| Formula | Symmetry | Case | Method | Net magnetic moment [μB/atom] |
|---|---|---|---|---|
| rhombohedral AuC2MnO6 | R-3, #148 | - | WC | 0.4 |
| EuH2 | Pnma | +1.5% biaxial strain in the (001) plane, other dimensions held | GGA-PBEsol | 2.3 |
| cubic MgMn | Pm-3m, #221 | - | LDA | 0.0 |
| monoclinic BaFeSi | P2_1/c, #14 | - | GGA-PBE | 0.6 |
| tetragonal Al2CoPt | P4/mmm, #123 | - | GGA-PBE | 0.2 |
| Co2PtNi5 | Cmmm | - | GGA-PBE | 0.9 |
| MnGa2S4 | I-4 | spins alternating (101) planes | GGA-PBE | 0.0 |
| NiCu | Pm-3m | - | revPBE | 0.1 |
| cubic FeO6Pb2Ta | Fm-3m, #225 | - | GGA-PBEsol | 0.5 |
| tetragonal chromium nitride (CrN) | I4/mmm, #139 | -1% uniaxial deformation along [001] | r²SCAN+rVV10 | 0.0 |
| cubic Ba2MgO6Os | Fm-3m, #225 | at 3 GPa | HSEsol | 0.2 |
| rhombohedral CdGeO6V2 | R3, #146 | - | GGA-PBE | 0.2 |